| compound | system | method | remark | 0 K dissociation energy [eV] |
|---|---|---|---|---|
| gas-phase fragmentation of NbF2Cl3⁺ to Cl⁺ and neutral NbF2Cl2 | - | ωB97M-V//ωB97X-D3(BJ) | not checked against measurements | 5.43 |
| gas-phase dissociation ZnEt(OH)⁺ → ZnEt + OH⁺ | - | ωB97M-V//ωB97X-D3(BJ) | not checked against measurements | 7.95 |
| gas-phase dissociation YMeCl2⁺ → YMeCl + Cl⁺ | - | ωB97M-V//ωB97X-D3(BJ) | not checked against measurements | 9.76 |
| gas-phase dissociation SnMe3(NH2)⁺ → SnMe3 + NH2⁺ | - | ωB97M-V//ωB97X-D3(BJ) | not checked against measurements | 6.24 |
| decomposition of gaseous CHF2CHF⁻ (loosely associated fragments) into neutral CHF2CF and the H⁻ anion | parent molecule: 1,2,2-trifluoroethyl radical | ωB97M-V//ωB97X-D3(BJ) | not checked against measurements | 5.10 |
| gas-phase dissociation HfI(NMe2)⁻ → HfI + NMe2⁻ | - | ωB97M-V//ωB97X-D3(BJ) | not checked against measurements | 4.41 |
| dissociation of SnI4⁻ into SnI3 and I⁻ in the gas phase | - | ωB97M-V//ωB97X-D3(BJ) | not checked against measurements | 2.01 |
| gas-phase fragmentation of the GaH(AsH3)⁻ anion to Ga(AsH3)⁻ and atomic hydrogen | - | ωB97M-V//ωB97X-D3(BJ) | not checked against measurements | 2.69 |
| RuI2(CO)⁺ → CO⁺ + RuI2 (gas phase) | - | ωB97M-V//ωB97X-D3(BJ) | not checked against measurements; a ground state's spin is unsure | 6.89 |
| the gas-phase dissociation SiOBr2⁻ → SiBr2⁻ + O | - | ωB97M-V//ωB97X-D3(BJ) | not checked against measurements | 5.95 |
| Co(SiCl3)(CO)3⁺ → CO⁺ + Co(SiCl3)(CO)2 (gas phase) | - | ωB97M-V//ωB97X-D3(BJ) | not checked against measurements; the double hybrid and the other functionals disagree; a ground state's spin is unsure | 7.98 |
| unimolecular gas-phase decomposition of the rearranged Ge(O)H monocation to GeH⁺ + O | - | ωB97M-V//ωB97X-D3(BJ) | not checked against measurements | 6.70 |
| breakup of free NCl2⁻ (a cluster of weakly interacting fragments) into the NCl⁻ anion and neutral Cl | - | ωB97M-V//ωB97X-D3(BJ) | not checked against measurements | 3.38 |
| gas-phase dissociation Ta(SiMe3)F4⁺ (rearranged) → Ta(SiMe3)F3⁺ + F | - | ωB97M-V//ωB97X-D3(BJ) | not checked against measurements | 5.20 |
| gas-phase dissociation MoCp2(NH2)2⁺ (rearranged) → MoCp(NH2)2 + Cp⁺ | - | ωB97M-V//ωB97X-D3(BJ) | not checked against measurements; a ground state's spin is unsure | 4.70 |
| the gas-phase dissociation PtMe2(cod)⁺ → PtMe(cod)⁺ + CH3 | cod: 1,5-cyclooctadiene | ωB97M-V//ωB97X-D3(BJ) | not checked against measurements | 1.36 |
| dissociation of SnHCl⁻ into SnH and Cl⁻ in the gas phase | - | ωB97M-V//ωB97X-D3(BJ) | not checked against measurements | 1.66 |
| removal of one neutral iodine atom from CFCl2I⁺ in vacuum to leave CFCl2⁺ | - | ωB97M-V//ωB97X-D3(BJ) | not checked against measurements | 0.03 |
| gas-phase dissociation AsH(NHMe)2⁺ → As(NHMe)2⁺ + H | - | ωB97M-V//ωB97X-D3(BJ) | not checked against measurements | 0.89 |
| the gas-phase dissociation InMe(iPr)⁻ → InMe⁻ + iPr | - | ωB97M-V//ωB97X-D3(BJ) | not checked against measurements | 1.88 |
| gas-phase dissociation RuCp(dmpd)⁻ (rearranged) → Ru(dmpd) + Cp⁻ | dmpd: 2,4-dimethylpentadienyl | ωB97M-V//ωB97X-D3(BJ) | not checked against measurements; the ion is at best metastable | 3.07 |
| gas-phase dissociation InMe2(NH2)⁺ → InMe(NH2)⁺ + CH3 | - | ωB97M-V//ωB97X-D3(BJ) | not checked against measurements | 0.92 |
| gas-phase dissociation MoMeF4⁺ → MoMeF3 + F⁺ | - | ωB97M-V//ωB97X-D3(BJ) | not checked against measurements; a ground state's spin is unsure | 12.09 |
| the gas-phase dissociation GeMe3(OAc)⁻ (in loosely held pieces) → GeMe2(OAc)⁻ + CH3 | - | ωB97M-V//ωB97X-D3(BJ) | not checked against measurements; the ion is at best metastable | 0.80 |